{"formula": "h-BN", "sg": "P63/mmc", "case": "Si on B's site next to a vacancy of B, at the measured lattice, charge 0, atom: Si with 3 N at 1.78 to 1.85 Å and 1 B at 2.00 Å, part of the defect", "xc": "PBEsol ΔSCF on r2SCAN geometries", "remark": "such values missed their lab check; the frozen core may make Si's shifts 10 to 20% too large", "Si 2p binding energy minus that of silicon substituting for boron in charge state +1 [eV]": -1.93}
{"formula": "Al2O3 on (0001)-oriented SiC (4H polytype)", "case": "Si atom (bonded to 4 C at 1.86 to 1.91 Å; 3.6 Å from the defect's centre; 3.3 Å into the 4H-SiC from the interface at the Si face (0001) of 4H-SiC) at interstitial H (charge -1; 5.2 Å into the 4H-SiC from the interface at the Si face (0001) of 4H-SiC) in a stack", "xc": "HSE06 ΔSCF", "remark": "atoms' shifts narrowly missed their lab check; one small model of the interface; the frozen core made Si's shifts 12% too large in test molecules", "ΔEB(Si 2p) relative to the same atom in the defect-free system [eV]": -0.41}
{"formula": "ZrO2 on SiO2 (both amorphous)", "case": "Si atom (bonded to 4 O at 1.61 to 1.64 Å; 3.5 Å from the defect's centre; 2.4 Å into the amorphous SiO2 from the interface) at interstitial H (charge +1; 2.0 Å into the amorphous SiO2 from the interface) in a stack", "xc": "r2SCAN ΔSCF on HSE06 geometries", "remark": "atoms' shifts narrowly missed their lab check; one small model of the interface; the frozen core made Si's shifts 12% too large in test molecules", "ΔEB(Si 2p) relative to the same atom in the defect-free system [eV]": 0.16}
{"formula": "Si3N4/GaN (polar faces)", "case": "Si atom (bonded to 3 N at 1.77 to 1.85 Å; 0.0 Å from the defect's centre; 5.2 Å into the amorphous Si3N4 from the interface at the N face (000-1) of GaN) at a Si dangling bond (backed by three N) (charge -1; 5.2 Å into the amorphous Si3N4 from the interface at the N face (000-1) of GaN) in a stack", "xc": "r2SCAN ΔSCF on HSE06 geometries", "remark": "atoms' shifts narrowly missed their lab check; one small model of the interface; the frozen core made Si's shifts 12% too large in test molecules", "silicon 2p binding energy minus its average over the interior of the amorphous Si3N4 lacking the defect [eV]": -2.54}
{"formula": "A-La2O3", "case": "Si_La–F_O complex, charge +2, on the O site with 6 La at 2.73 Å, atom: Si with 4 O at 1.65 to 1.68 Å, part of the defect", "xc": "PBEsol ΔSCF on r2SCAN geometries", "remark": "such values missed their lab check; the frozen core may make Si's shifts 10 to 20% too large", "Si 2p binding energy minus that of silicon substituting for lanthanum in charge state +1 [eV]": 0.09}
{"formula": "SiO2/Si(001) interface", "case": "Si atom (bonded to 3 O at 1.64 to 1.65 Å and 1 Si at 2.36 Å; 1.3 Å from the defect's centre; 1.0 Å into the amorphous SiO2 from the interface) at a regular Si-Si bond with added F (charge -1; 0.3 Å into the amorphous SiO2 from the interface) in a stack", "xc": "PBEsol ΔSCF on HSE06 geometries", "remark": "atoms' shifts narrowly missed their lab check; one small model of the interface; the passivant doesn't stay bonded at the defect; the frozen core made Si's shifts 12% too large in test molecules; includes this model's interface dipole", "Si 2p binding energy minus its mean over interior atoms of the silicon without the defect [eV]": 2.17, "initial-state Si 2p CLS vs. the mean line of the defect-free Si interior [eV]": 0.89, "Si 2p final-state shift, referenced to the mean peak position in the interior of the pristine Si [eV]": 1.28}
{"formula": "fully strained Si0.5Ge0.5 epilayer on (001)-oriented silicon", "case": "Si atom (bonded to 2 Si at 2.37 Å and 1 Ge at 2.56 Å; 2.0 Å from the defect's centre; 0.8 Å into the Si from the interface) at a Si vacancy (charge 0; 0.7 Å into the Si0.5Ge0.5 from the interface) in a stack", "xc": "HSE06 ΔSCF", "remark": "atoms' shifts narrowly missed their lab check; one small model of the interface; the frozen core made Si's shifts 12% too large in test molecules; includes this model's interface dipole", "Si 2p BE shift (reference: mean line position inside defect-free Si0.5Ge0.5) [eV]": 0.18}
{"formula": "monoclinic HfO2(001) on amorphous SiO2", "case": "Si atom (bonded to 1 H at 1.46 Å and 3 O at 1.60 to 1.64 Å; bonded to the added H; 1.8 Å into the amorphous SiO2 from the interface) at interstitial H (charge -1; 3.1 Å into the amorphous SiO2 from the interface) in a stack", "xc": "r2SCAN ΔSCF on HSE06 geometries", "remark": "atoms' shifts narrowly missed their lab check; one small model of the interface; the frozen core made Si's shifts 12% too large in test molecules", "ΔEB(Si 2p) relative to the same atom in the defect-free system [eV]": -0.43}